monoclinic H1 Si1 Te1 (C2/m, monoclinic) was studied in r2SCAN+rVV10, where its electron mass (along b) equals 0.27 m_e, its electron mass (at 3° from c) equals 0.54 m_e and its electron mass (at 3° from the normal to the bc plane) equals 1.5 m_e.

Within r2SCAN+U, triclinic Co1 Li2 O4 Rb2 (P-1, triclinic) is found to have an electron mass (at 2° from b) of 27 m_e.

Within r2SCAN+rVV10, rhombohedral K3 Sb3 Se8 U1 (R-3m, rhombohedral) is found to have an electron mass (in the ab plane) of 1.1 m_e and an electron mass (along c) of 7.2 m_e.

trigonal Br6 K1 La1 Pu1 (P-31c, trigonal) was studied in r2SCAN+rVV10, where its electron mass (in the ab plane) equals 22 m_e.

Within r2SCAN+U, tetragonal K4 Ni1 O4 (P4<sub>2</sub>/nmc, tetragonal) is found to have an electron mass (in the ab plane) of 12 m_e.

Within r2SCAN+rVV10, triclinic Br1 Cl6 H1 Tc1 (P1, triclinic) is found to have an electron mass (at 9° from [01−1]) of 7.5 m_e and an electron mass (at 12° from [111]) of 27 m_e.

α-LiErO<sub>2</sub> was studied in DFT (r2SCAN), where its electron mass (in the ab plane) equals 0.55 m_e and its electron mass (along c) equals 0.36 m_e.

Within r2SCAN+rVV10, K6GaAs3 (P21/m) is found to have an electron mass (at 15° from a) of 0.18 m_e, an electron mass (at 15° from the normal to the ab plane) of 0.20 m_e and an electron mass (along b) of 0.44 m_e.

Within DFT (r2SCAN), KAgZrSeS2 (P21/m) is found to have an electron mass (along b) of 0.47 m_e, an electron mass (at 5° from the normal to the bc plane) of 1.4 m_e and an electron mass (at 5° from c) of 4.5 m_e.

Within r2SCAN+U+rVV10, monoclinic Br8 Fe2 Ru1 (C2/m, monoclinic) is found to have an electron mass (along c) of 2.1 m_e.

Within DFT (r2SCAN), thortveitite-type dicalcium diarsenate (C2/m, monoclinic) is found to have an electron mass (at 32° from a) of 0.42 m_e, an electron mass (at 32° from the normal to the ab plane) of 0.61 m_e and an electron mass (along b) of 0.62 m_e.

Within r2SCAN+rVV10, monoclinic ordered Sr<sub>3</sub>Sb<sub>1.5</sub>P<sub>0.5</sub> (P2<sub>1</sub>/c, monoclinic) is found to have an electron mass (at 13° from a) of 0.23 m_e, an electron mass (along b) of 0.24 m_e and an electron mass (at 13° from the normal to the ab plane) of 0.28 m_e.

Within DFT (r2SCAN), orthorhombic Cu1 F6 K1 Rh1 (Imma, orthorhombic) is found to have an electron mass (along a) of 13 m_e, an electron mass (along c) of 13 m_e and an electron mass (along b) of 25 m_e.

Sr2AlSbS5 (Cmc21) was studied in DFT (r2SCAN), where its electron mass (along a) equals 0.25 m_e, its electron mass (along b) equals 4.5 m_e and its electron mass (along c) equals 6.0 m_e.

Within DFT (r2SCAN), orthorhombic Cs1 H3 (Cmcm, orthorhombic) is found to have an electron mass (along c) of 0.58 m_e, an electron mass (along b) of 0.74 m_e and an electron mass (along a) of 0.96 m_e.

Within r2SCAN+rVV10, orthorhombic Br1 Cl3 Pd1 Rb2 (Amm2, orthorhombic) is found to have an electron mass (along c) of 0.71 m_e, an electron mass (along b) of 0.83 m_e and an electron mass (along a) of 11 m_e.